{"formula": "Sr2AgCu3Sb4", "sg": "P-4m2", "case": "neutral Cu vacancy (4-fold site), 30-atom cell", "xc": "HSE", "electronic DOS in a window of about ±0.4 eV centered on the Fermi energy [states/eV per atom]": 0.307}
{"formula": "C3 N6 Y2", "sg": "R-3c", "case": "indium substituting for yttrium (InY), 1 of 8 replaced", "xc": "HSE", "calculated largest energy gap near the Fermi level [eV]": 4.676, "calculated ε(lowest unoccupied) − ε(highest occupied) [eV]": 4.676}
{"formula": "Be1 Te2 Zn1", "sg": "Pmc21", "xc": "HSE", "ΔEf [eV/atom]": -0.54}
{"formula": "Ga2 Pt1 Zr2", "sg": "P4/mbm", "case": "neutral hydrogen at an interstitial site (H_i), supercell of 30 atoms", "xc": "MS1", "electronic DOS in a window of about ±0.4 eV centered on the Fermi energy [states/eV per atom]": 0.347}